Task: estimate the transition-state theory on rev-vdW-DF2//r2SCAN+rVV10 result for the reaction O-H* + HfCl4 → O-HfCl3* + HCl at a full inhibitor layer of aniline (bound by aniline + OH* → C6H6N* + H2O; 2.3 per nm²), less one molecule per cell, on hydroxylated monoclinic ZrO2(-111) with 4.5 bridging OH nm⁻² (10 Pa gas pressure, 1.33 nm² cell) (remark: not checked against measurements; from a constrained structure, not a true saddle; the true top may be higher; with estimated vibrations).
Answer: Arrhenius activation energy for reaction from the adsorbed state (250 °C) 0.81 eV, log10 of the surface reaction rate constant relative to the adsorbed state, k in s⁻¹, T = 250 °C 5.3 and log10 of the reactive sticking coefficient at 250 °C 0.0

Task: estimate the transition-state theory on r2SCAN+rVV10 result for the reaction C5H9O2* + H2 → tBuCOOH + H* at a full inhibitor layer of pivalic acid (bound by tBuCOOH + OH* → C5H9O2* + H2O; 3.6 per nm²) on a-Al2O3 (7.2 OH/nm²) (10 Pa gas pressure, 1.11 nm² cell) (remark: this method missed its lab check on layers' densities and losses; a higher saddle may lie on the way; one patch of a glass that a learned potential made; the slab has a lower form).
Answer: Arrhenius activation energy for reaction from the adsorbed state (250 °C) 1.19 eV, log10 of the prefactor of the reaction from the adsorbed state in s⁻¹ at 250 °C 9.0, log10 of the surface reaction rate constant relative to the adsorbed state, k in s⁻¹, T = 250 °C -2.5, base-10 logarithm of the reverse rate coefficient in s⁻¹ at 250 °C 10.8 and log10 of the reactive sticking coefficient at 250 °C -18.4

Q: What does r2SCAN+rVV10//rev-vdW-DF2 give for CF3CHO adsorbed on Ir(111) (remark: the same calculation in rev-vdW-DF2 missed its lab check on binding energies)?
A: The adsorption Gibbs free energy ΔG_ads(T, p) at T = 200 °C and p = 10 Pa, harmonic approximation is -0.07 eV, the adsorption Gibbs free energy ΔG_ads(T, p) at T = 300 °C and p = 10 Pa, harmonic approximation is 0.22 eV and the adsorption Gibbs free energy ΔG_ads(T, p) at T = 400 °C and p = 10 Pa, harmonic approximation is 0.50 eV.

Q: What does HSE06 give for tetragonal (P42/nmc) HfO2 with Si on 3.12% of the cation sites and uncompensated vacancies on 1.56% of the O sites (stress-free, one quasi-random Hf31SiO63 cell) (remark: not checked against measurements; the tetragonal cell is distorted, and is tetragonal only on average)?
A: The minimum pseudocubic lattice parameter is 5.052 Å, the intermediate pseudo-cubic cell parameter is 5.072 Å and the longest pseudocubic axis is 5.196 Å.

Task: estimate the HSE06 result for interstitial Ga in InGaZnO4 (P2/m) (Ga and Zn ordered in rows, charge +2, spin 1/2, about Cs symmetry, nucleus: O with 2 Ga at 1.93 to 2.03 Å and 2 In at 2.27 Å, 3.07 Å from the atom with the most spin) (remark: this charge is never the stable one).
Answer: Np↑ − Np↓ in the atom's PAW sphere 0.050 electrons

Task: estimate the vdW-DF2 result for tricarbonyl(2,3-dimethylbutadiene)ruthenium adsorbed on bare Mo(110) (coverage 0.89 per nm², intact) (remark: at best metastable, as a reacted form is lower in r2SCAN+rVV10).
Answer: shortest C_ads–Mo_surf bond distance 2.17 Å

Q: What does r2SCAN+rVV10 give for (1-ethyl-1,4-cyclohexadiene)(ethylbenzene)ruthenium adsorbed on a full inhibitor layer of butylphosphonic acid (bound by BuPO3H2 → PC4H10O3* + ½ H2; 5.6 per nm²), less one molecule per cell, on bare TiN(100) (1.78 nm² cell) (remark: not checked against measurements; its electronic state is in doubt)?
A: The molecular adsorption energy, E(surface + molecule) − E(surface) − E(molecule) is -0.61 eV.

Q: What does PBE0-D3(BJ)//ωB97X-D3(BJ) give for the gas-phase dissociative electron attachment e⁻ + SiMe3(iPr) → SiMe2(iPr)⁻ + CH3 (remark: not checked against measurements)?
A: The thermodynamic threshold energy at 0 K is 2.95 eV.